Simulation summary

With PBEsol, we obtain for Al2CO (P-6m2) (pressurized to 3 GPa) (remark: without LO-TO splitting) a top zone-centre optical mode of 768 1/cm.

Calculations on CoCuSi2 (Pmc21) (+0.75% biaxial strain in the (001) plane) with PBE yield a calculated E_gap of 0.00 eV.

With rev-vdW-DF2, we obtain for ZnSnS2 (P-6m2) an average volume per atom of 27.6 Å^3/atom.

Calculations on TaPtTe4 (C2/m) with PBE+D3(BJ) yield a Te-site bond length averaged over the 3 nearest neighbours of 2.752 Å.

Calculations on TiSSe (P3m1) with PBE+D3(BJ) yield a bulk modulus K of 43 GPa.

Calculations on trigonal Te (P3_121) with r2SCAN+D4 yield a lowest optical-branch frequency at the BZ center (negative for an imaginary mode) of 86.99 1/cm.

With PET-MAD-S 1.6 (machine-learned potential), we obtain for Ge2STe (Cm) an average volume per atom of 24.9 Å^3/atom.

With PET-OMAD-S (machine-learned potential), we obtain for Ta2NbSi3C6 (P3m1) (remark: without LO-TO splitting) a top zone-centre optical mode of 805 1/cm.